DFT results

ordered OsAl0.5In0.5O4 (space group P-1, no. 2) / rev-vdW-DF2 (remark: doubtful: it includes the strain energy of another functional's geometry) / energy of mixing from OsAlO4 and OsInO4 in the P21/c structure: 19.16 meV/atom